DFT results

| compound | space group | functional | shortest bond length from N to its first coordination sphere [angstrom] | maximum first-shell bond length around nitrogen [angstrom] |
|---|---|---|---|---|
| C18H8N4O2 | C2/m, #12 | r²SCAN+D3(BJ) | 1.311 | 1.359 |
| Ti2HfInN4 | P2/m, #10 | r²SCAN | 2.170 | 2.270 |
| C5H11NO2 | P21/c | r²SCAN+D3(BJ) | 1.011 | 1.017 |
| TaZrSc2N4 | P2/m, #10 | r²SCAN | 2.210 | 2.278 |
| Ga5NPAs3 | Cm, #8 | HSE | 1.972 | 2.162 |